formula & symmetry & case & theory & remark & result \\
\hline
cubic Y2O3 & Ia-3 & Cl on O's site, charge 0, spin 1/2, about C1 symmetry & DD-PBE0 on HSE06 geometries & - & summed spin population Σρ(Cl) 0.01 electrons; summed spin population Σρ(O) 0.34 electrons; summed spin population Σρ(Y) 0.65 electrons \\
diamond cubic Si & Fd-3m & Se on Si's site next to interstitial Cl, charge 0, spin 1/2, about Cs symmetry & PBEsol on HSE06 geometries & probably depends on the cell's size; sensitive to the k-mesh & summed spin population Σρ(Cl) 0.02 electrons; summed spin population Σρ(Se) 0.04 electrons; summed spin population Σρ(Si) 0.95 electrons \\
monoclinic ZrO2 & #14 & Cl-Ta pair (Cl(O)–Ta(Zr)), charge 0, spin 1, on the O site with 3 Zr at a mean 2.09 Å, about C1 symmetry & PBEsol on HSE06 geometries & - & summed spin population Σρ(Cl) 0.06 electrons; summed spin population Σρ(O) 0.54 electrons; summed spin population Σρ(Ta) 0.97 electrons; summed spin population Σρ(Zr) 0.43 electrons \\